First-principles data

monoclinic ZrO2 (space group P21/c), interstitial O, charge -2, C1 symmetry | r²SCAN | ⟨d(O–Zr)⟩ (defect O, 2 neighbors, 72-site cell, 1 k-point) 2.121 angstrom | net μ_spin 0 Bohr magnetons